crystal  system  functional  remark  result
aqueous scission of the silicon–oxygen bond in SiF₃-OSi(OH)₃ (a molecular model for SiO₂) by H₃PO₄ in the presence of H₃O⁺  associative reaction path, 1 M etchant as a preformed complex, 3 added explicit waters  r²SCAN-D4/SMD//B3LYP-D4  this method missed its lab check  relative Gibbs energy of the pre-reactive complex (25 °C, separated reactants as zero) 15.3 kJ mol⁻¹; free-energy difference at 25 °C (first intermediate, an adduct, minus separated reactants) 12.9 kJ mol⁻¹; relative free energy at 25 °C of the adduct formed as the second intermediate, with the sum of the isolated reactants set to zero 37.9 kJ mol⁻¹; relative Gibbs energy of intermediate 3 (adduct, 25 °C, separated reactants = 0) 40.6 kJ mol⁻¹; Gibbs free energy change at 25 °C on going from the separated reactants to transition state 4 (breaking of the Si-O bond) 45.7 kJ mol⁻¹; Gibbs free energy change from the separated reactants to the product complex at 25 °C 19.6 kJ mol⁻¹
aqueous-phase reaction of HF with the cyclic silicon nitride cluster Si(NH₂)₂NH(SiH₂NH)₃ that breaks the Si–N bond of Si(NH₂)₂-NH  with 3 extra explicit water molecules and 1 M etchant, via an associative route  LC-ωPBE-D3(BJ)/SMD//B3LYP-D4  this method missed its lab check  relative Gibbs energy of the pre-reactive complex (25 °C, separated reactants as zero) -0.4 kJ mol⁻¹; ΔG_TS1 relative to the sum of the isolated reactants (Si–F bond making, T = 25 °C) 14.6 kJ mol⁻¹; free-energy difference at 25 °C (first intermediate, an adduct, minus separated reactants) -49.3 kJ mol⁻¹; relative free energy at 25 °C of the adduct formed as the second intermediate, with the sum of the isolated reactants set to zero 9.1 kJ mol⁻¹; free energy of the H-transfer transition state TS3 relative to the isolated reactants at 25 °C 10.0 kJ mol⁻¹; relative Gibbs energy of intermediate 3 (adduct, 25 °C, separated reactants = 0) 2.7 kJ mol⁻¹